* Y$_2$Sc$_2$InN$_5$ [No. 71]: PET-OMAD-S (machine-learned potential) V/N 13 Å³ per atom
* ordered Mg$_{0.5}$Zn$_{0.5}$Se [No. 166]: LDA V/N 19 Å³ per atom